r2SCAN+rVV10 predicts that orthorhombic BiGe2Te4 in Cmcm has a partial DOS of Bi 6s states at EF per eV and Bi atom of 0.021, a partial DOS of Bi 6p states at EF per eV and Bi atom of 0.27, a partial DOS of Ge 4s states at EF per eV and Ge atom of 0.30, a partial DOS of Ge 4p states at EF per eV and Ge atom of 0.13, a partial DOS of Te 5s states at EF per eV and Te atom of 0.015 and a partial DOS of Te 5p states at EF per eV and Te atom of 0.66.